Calculated properties

Compound & Space group & Case & Theory & Calculated Eg [eV] & measured \\
\hline
In2Zn2MgSe6 & P1, triclinic & +2% biaxial strain in the (100) plane & HSE06 & 1.91 & - \\
Ta3S2 & I4/mmm, tetragonal & on the lattice of V3S2 & HSE12s & 0.00 & - \\
Ca4P2IBr & P2/m & - & LC-ωPBE & 6.97 & - \\
bismuth oxyselenide & I4/mmm, tetragonal & - & HSE06 & 1.13 & - \\
MgSn & Pm-3m & - & HSE03 & 0.00 & - \\
calcium orthostannate & Pbam, orthorhombic & at 9 GPa & r²SCAN & 3.81 & Ca2SnO4 (Pbam) at ambient pressure: band gap 5.05 eV \\
Zn2Cd6SSe7 & P3m1, trigonal & +4.5% biaxial strain in the (0001) plane & HISS & 1.99 & - \\
CuHf & P4/nmm, tetragonal & on the lattice of HfPd & HSE06 & 0.00 & - \\
ZnYSbO & P4/nmm, tetragonal & - & M06-HF & 5.43 & - \\
Zn2SCl2 & P-3m1, trigonal & - & M06-SX & 2.87 & - \\
Sc3K3Se2STe3 & Cm, monoclinic & - & CAM-B3LYP & 4.33 & - \\
Ga3P2As & Imm2, orthorhombic & on the lattice of Al3P2As & LDA & 1.27 & - \\
V2Sn2CGe3 & Pmm2, orthorhombic & on the lattice of Sn2Si2CGe3 & PBEsol & 0.00 & - \\
yttrium diboride & I4/mmm, tetragonal & on the lattice of YC2 & HSE06 & 0.00 & unstrained YB2 (phase not stated): band gap 0 eV (metallic, no gap) \\
MgSbO2F & P2_1/m, monoclinic & - & r²SCANh & 4.40 & - \\
BiEr2Te & R-3m, rhombohedral & on the lattice of Y2BiTe & HSE06 & 0.00 & - \\
Rb2H2Te & C2/c & +0.8% biaxial strain in the (100) plane & HSE06 & 3.85 & - \\
scandium(III) oxide & P6_3/mmc, hexagonal & - & DD-PBE0 & 5.33 & Sc2O3 (cubic, Ia-3): band gap 6.0 eV \\
BeRbCl3 & Cmc2_1, orthorhombic & - & evGW@r²SCAN & 8.97 & - \\
CdB2O4 & Cccm & +1.6% uniaxial strain along [100], other dimensions held & PBEsol0+SOC & 5.53 & - \\
AsNO & Cc, monoclinic & on the lattice of PNO & GW (G0W0@r²SCAN) & 4.84 & - \\
Ba2CaNbO6 & C2/m & - & HISS & 0.00 & - \\
InAlK2O4 & P2/m, monoclinic & - & DD-RSH-CAM+SOC & 6.13 & - \\
Y10PN & P2/m, monoclinic & +1% biaxial strain in the (001) plane & HSE06 & 0.00 & - \\